formula  space group  system  functional  result
Ge1 O6 Si2  C2, no. 5  +1.2% biaxial strain in the (001) plane  PBE  mean electron effective mass 0.53 m_e
titanium tantalum nitride TiTaN2  P-6m2, no. 187  at 2 GPa  PBEsol  lattice constant a 2.931 Å; lattice constant c 5.301 Å; density 10.81 g/cm³; mean distance to the nearest neighbour 2.143 Å; mean distance from the Ti site to its 6 nearest neighbours 2.137 Å
molybdenum nickel boride Mo3Ni5B2  P4/mbm, no. 127  -  PBE  lattice constant a 9.131 Å; lattice constant c 2.688 Å
ZnPtF6  R-3  +0.5% uniaxial strain along [11-20]  HSE06@PBE  calculated band gap 4.33 eV